At the DFT (PBEsol) level, monoclinic CsCdAs (#12) shows a volume of 35.0 Å³ per atom. According to DFT (PBEsol), orthorhombic Na2PbI4 (#65) (+2.4% biaxial strain in the (001) plane) (remark: without LO-TO splitting) has a highest zone-center phonon of 153 cm⁻¹. According to r2SCAN meta-GGA, trigonal AgTlGeF6 (#149) (-4.5% biaxial strain in the (0001) plane) (remark: without LO-TO splitting) has a highest zone-center phonon of 604 cm⁻¹. According to r2SCAN meta-GGA, rhombohedral Cd4Mg3Se2Te5 (#160) has a lowest optical phonon at the zone centre (negative if imaginary) of 17.67 cm⁻¹. At the DFT (PBEsol) level, orthorhombic BaCa2F6 (#71) shows a bulk modulus of 75 GPa. According to DFT-LDA, rhombohedral InPbTe (#166) has a formation energy of -0.10 eV per atom. At the LAK level, Ru3Si (Fm-3m) (on the lattice of Fe3Si) shows a density of states within about 0.2 eV of the Fermi level of 1.166 states/eV per atom and a mean Fermi velocity of 2.273 10⁵ m/s. At the BEEF-vdW level, rhombohedral NaZr2AsTe2 (#166) shows a formation energy of -1.02 eV per atom. According to r2SCAN+rVV10, orthorhombic BeCdSSe (#25) has a hole mass (harmonic mean over directions) of 0.396 m_e. According to vdW-DF3-opt2, trigonal Be3Hg3S4Se2 (#156) has a volume of 20.4 Å³ per atom. According to DFT-LDA, monoclinic MgHg2S3 (#9) has a calculated band gap of 0.63 eV. According to TASK, γ-indium(II) selenide has a calculated smallest direct gap of 1.486 eV. Measurements on it find a smallest direct gap of 1.35 eV (rhombohedral). According to DFT-LDA, monoclinic CsRbLi2Zn2S4 (#5) has a formation energy of -1.22 eV per atom. At the DFT (PBEsol) level, tetragonal MnFe2ZnN (#123) (+2% biaxial strain in the (110) plane, other dimensions held) shows a magnetic moment of 0.82 μB per atom. At the SevenNet-l3i5 (machine-learned potential) level, tetragonal LaFe2SiP (#107) shows a volume of 15.9 Å³ per atom. At the r2SCAN meta-GGA level, MgPt2Al (I4/mmm) shows a formation energy of -0.99 eV per atom.